Computed values

We ran SevenNet-l3i5 (machine-learned potential) on the (110) tetragonal Ti2VFe surface (P4/mmm) (4.1 Å thin film) and found that its surface formation energy is 1.65 J/m2.
We ran MS0 on the (100) tetragonal MoCr4 surface (I4/m) (6.5 Å thin film) (remark: doubtful: it includes the strain energy of another functional's geometry) and found that its surface formation energy is 3.48 J/m2.
We ran DFT-PBEsol on the (001) tetragonal LaRh4Sn6 surface (I-42m) (9.6 Å thin film) and found that its surface formation energy is 1.13 J/m2.
When the (11-20) hexagonal V2RhC surface (P63/mmc) (4.2 Å thin film) is calculated with PET-OMat-S (machine-learned potential), the surface formation energy is 2.77 J/m2.
We ran DFT (r2SCAN) on the (110) surface of TaMnFeSn (F-43m) (12.9 Å film) and found that its surface formation energy is 1.27 J/m2.
We ran DFT (LDA) on the (110) monoclinic Zr2VN2 surface (C2/m) (16.4 Å thin film) (remark: doubtful: it includes the strain energy of another functional's geometry) and found that its surface formation energy is 3.14 J/m2.
We ran AM05 on the (001) tetragonal Ag3Te2 surface (P-421m) (10.2 Å thin film) (remark: doubtful: it includes the strain energy of another functional's geometry) and found that its surface formation energy is 0.27 J/m2.
We ran DFT (r2SCAN) on the (001) monoclinic W3GaAl3Ge2 surface (C2) (6.7 Å thin film) and found that its surface formation energy is 2.15 J/m2.
We ran DFT (LDA) on the (100) surface of MgZrRh (P4/nmm) (16.2 Å film) (remark: doubtful: it includes the strain energy of another functional's geometry) and found that its surface formation energy is 2.06 J/m2.
When the (100) orthorhombic InGa2P2Sb surface (Imm2) (8.1 Å thin film) is calculated with hybrid DFT (HSE06), the surface formation energy is 0.53 J/m2.
We ran DFT-PBEsol on the (110) cubic MgYPdAu surface (F-43m) (9.6 Å thin film) and found that its surface formation energy is 1.09 J/m2.
When the (100) tetragonal Ir4CuGa3 surface (I4/mmm) (8.5 Å thin film) is calculated with HISS (remark: doubtful: it includes the strain energy of another functional's geometry), the surface formation energy is 2.18 J/m2.
We ran r2SCAN+SOC on the (001) orthorhombic Au6Ag5Ge surface (Immm) (12.2 Å thin film) (remark: doubtful: it includes the strain energy of another functional's geometry) and found that its surface formation energy is 1.07 J/m2.
When the (110) tetragonal V3W5 surface (P4/mmm) (4.4 Å thin film) is calculated with DFT (r2SCAN), the surface formation energy is 3.33 J/m2.
When the (010) orthorhombic Ag2GeSTe2 surface (Cmc21) (10.9 Å thin film) is calculated with DFT (LDA) (remark: doubtful: it includes the strain energy of another functional's geometry), the surface formation energy is 0.30 J/m2.
We ran vdW-DF3-opt1 on the (11-20) rhombohedral HgZn2S2Se surface (R3m) (3.9 Å thin film) (remark: doubtful: it includes the strain energy of another functional's geometry) and found that its surface formation energy is 0.31 J/m2.
We ran DFT-PBEsol on the (100) surface of LaPdGeP (P4/nmm) (8.3 Å film) and found that its surface formation energy is 1.24 J/m2.
We ran DFT-PBEsol on the (10-10) surface of RuCo3 (P-3m1) (6.7 Å film) and found that its surface formation energy is 2.64 J/m2.
We ran DFT-PBEsol on the (010) orthorhombic CsRbPdSe2 surface (Imm2) (7.6 Å thin film) and found that its surface formation energy is 0.35 J/m2.
When the (100) surface of RhPdAs (P4/nmm) (9.6 Å film) is calculated with hybrid DFT (HSE06) (remark: doubtful: it includes the strain energy of another functional's geometry), the surface formation energy is 1.41 J/m2.
We ran OFR2 on the (100) surface of Ge2Si2C (Imm2) (7.1 Å film) (remark: doubtful: it includes the strain energy of another functional's geometry) and found that its surface formation energy is 1.27 J/m2.
When the (010) orthorhombic Rh6CuAl5 surface (Cmmm) (6.3 Å thin film) is calculated with hybrid DFT (HSE06) (remark: doubtful: it includes the strain energy of another functional's geometry), the surface formation energy is 2.33 J/m2.
When the (110) orthorhombic CsUAgSe3 surface (Cmcm) (4.0 Å thin film) is calculated with hybrid DFT (HSE06) (remark: doubtful: it includes the strain energy of another functional's geometry), the surface formation energy is 0.51 J/m2.
When the (110) double perovskite CaHe2ZrF6 surface (9.0 Å thin film) is calculated with DFT-PBEsol, the surface formation energy is 0.55 J/m2.
We ran SevenNet-0 (machine-learned potential) on the (10-10) hexagonal Fe3Al2Ge surface (P63/mmc) (4.2 Å thin film) and found that its surface formation energy is 1.92 J/m2.
We ran SOGGA on the (101) tetragonal CaMg5Y4 surface (P4/mmm) (11.1 Å thin film) (remark: doubtful: it includes the strain energy of another functional's geometry) and found that its surface formation energy is 1.07 J/m2.
When the (11-20) rhombohedral Sc2Pd3Sn2 surface (R3m) (11.3 Å thin film) is calculated with DFT (r2SCAN), the surface formation energy is 1.27 J/m2.
We ran hybrid DFT (HSE06) on the (110) cubic ZrAgZn2 surface (Fm-3m) (4.5 Å thin film) (remark: doubtful: it includes the strain energy of another functional's geometry) and found that its surface formation energy is 1.16 J/m2.
When the (110) cubic IrRhZnSi surface (F-43m) (10.4 Å thin film) is calculated with DFT (r2SCAN), the surface formation energy is 1.30 J/m2.
When the (10-10) surface of MgPb3S2Se2 (R-3m) (4.7 Å film) is calculated with r2SCAN+rVV10 (remark: doubtful: it includes the strain energy of another functional's geometry), the surface formation energy is 0.36 J/m2.
We ran DFT-PBEsol on the (001) monoclinic TiTa2W4 surface (C2/m) (7.1 Å thin film) and found that its surface formation energy is 3.77 J/m2.
When the (110) monoclinic Ba3Ga2 surface (C2/c) (6.1 Å thin film) is calculated with r2SCAN+SOC (remark: doubtful: it includes the strain energy of another functional's geometry), the surface formation energy is 0.34 J/m2.